Pt8In2Se (space group P4/mmm)
functional: AM05
remark: doubtful: it includes the strain energy of another functional's geometry
formation enthalpy: -0.2 eV per atom

HfZrSi2O8 (space group No. 119), -0.8% biaxial strain in the (001) plane
functional: PBE
volume: 11 Å³/atom

WMoO6 (space group No. 38)
functional: GW (G0W0@PBE)
calculated E_gap: 2.6 eV

TiN (space group P63/mmc)
functional: PBEsol
formation enthalpy: -1.7 eV per atom
measured: TiN (Fm-3m): formation enthalpy = -334 kJ/mol

ZrMoN2 (space group P-6m2), +1% biaxial strain in the (0001) plane, other dimensions held
functional: r²SCAN
calculated E_gap: 0.0 eV

In5AlAs6 (space group No. 156), -2.25% biaxial strain in the (0001) plane, other dimensions held
functional: LDA
mean biaxial stress (tension positive): -3.681 GPa

WReS3Te (space group No. 156)
functional: PBE+D3(BJ)
density of states within about 0.2 eV of the Fermi energy: 0.426 states/eV per atom
spin polarization near the Fermi level: 9.32 %
maximum local spin moment: 0.346 μ_B

Mn5FeSn2 (space group No. 38)
functional: PBEsol
cell length a: 4.220 Å
unit cell dimension b: 5.369 Å
cell length c: 9.288 Å
crystal density: 8.963 g/cm3
mean nearest-neighbour (NN) spacing: 2.482 Å
shortest Sn–neighbor distance in the first coordination shell: 2.685 Å